First-principles data

compound & theory & σ$_{abs}$ at the first P K-edge XAS peak (BSE) [Mb] \\
\hline
CuPt-ordered Ga$_{2}$AsP & the Bethe-Salpeter equation for an X-ray absorption spectrum (on r2SCAN's bands) & 0.35 \\